First-principles data

Within r²SCAN, K₂SnSi₆O₁₅ (P1̄, #2) is found to have a hole effective mass mh* at 13° to the [111] axis of 3.0 m_0, a hole effective mass mh* at 10° to the [11̄1] axis of 4.4 m_0 and a hole effective mass mh* at 22° to the [101̄] axis of 26 m_0.
EuRu₂GeAs (I4mm, #107) was studied in r²SCAN, where its m(Eu) equals 6.75 μ_B and its m(Ru) equals -0.05 μ_B.
AcSF (P4/nmm) was studied in r²SCAN, where its r2SCAN-calculated gap in the absence of spin-orbit effects equals 2.40 eV.
GdBiCuO₄ (I4mm, #107) was studied in r²SCAN+U+rVV10, where its convex hull distance ΔE_hull equals 31 meV per atom, its D_calc equals 8.78 g/cm^3 and its formation enthalpy with spin-orbit coupling equals -2.010 eV/atom.
Within r²SCAN, Y5Pd2Zn (I4/mcm) is found to have an elastic stiffness C11 of 75.2 GPa, an elastic stiffness C12 of 61.5 GPa, an elastic stiffness C13 of 52.1 GPa, an elastic stiffness C33 of 72.9 GPa, an elastic stiffness C44 of 22.6 GPa and an elastic stiffness C66 of 19.9 GPa.
UFe₂P₂ (I4/mmm, #139) was studied in r²SCAN, where its volume-normalized absorption cross section of a small nanosphere in water (400–700 nm) equals 16 μm²/μm³ and its volume-normalized absorption cross section of a small nanosphere in water (700–1350 nm) equals 4.7 μm²/μm³.
Within r²SCAN+rVV10, V2SeS3 (Pm) is found to have an elastic stiffness C44 of 17.7 GPa, an elastic stiffness C55 of 15.0 GPa, an elastic stiffness C66 of 49.8 GPa, an elastic stiffness C15 of 1.9 GPa, an elastic stiffness C25 of -4.5 GPa and an elastic stiffness C35 of -0.2 GPa.
Within r²SCAN, Fe6CoPt5 (Immm) is found to have a principal component of the electric field gradient at the cobalt site of 1.39 ×10²¹ V/m², a (Vxx − Vyy)/Vzz at the Co site of 0.45, an absolute value of eQV_zz/h at the cobalt nucleus of 14.1 MHz and a frequency of the uppermost Co NQR line of 2.95 MHz.
InPuOS₂ (P4/nmm, #129) was studied in r²SCAN, where its E_f equals -1.95 eV/atom.
Nb10Ge7 (P-3m1) was studied in r²SCAN, where its Nb–Ge nearest-neighbor distance equals 2.52 Å and its minimum Nb–Nb interatomic distance equals 2.69 Å.
BiFe(SeO₃)₃ (P2₁2₁2₁, #19) was studied in r²SCAN+U shifted to the HSE06 gap, where its long-wavelength refractive index equals 1.99, its ε∞ equals 3.97, its RI at 589 nm equals 2.06, its long-wavelength birefringence equals 0.048, its birefringence value (Δn) at λ = 589 nm equals 0.054 and its V-number equals 21.
Y₂Pt₄In₃Sn (P4̄m2, #115) was studied in r²SCAN, where its number of electrons in occupied 4d states per Y atom equals 1.9, its mean energy of the filled yttrium 4d states measured from the Fermi level equals -2.52 eV, its number of electrons in occupied 5d states per Pt atom equals 9.0, its mean energy of the filled platinum 5d states measured from the Fermi level equals -3.40 eV, its number of electrons in occupied 5s states per In atom equals 1.2 and its mean energy of the filled indium 5s states measured from the Fermi level equals -6.37 eV.